First-principles data

formula  method  remark  nearest-neighbour Ge–Ge distance [Å]
Σ9 (114)[1-10] symmetric tilt grain boundary in diamond-cubic Ge  r2SCAN  a lower structure may exist; may depend on the cell's size; the boundary is a wide layer  2.42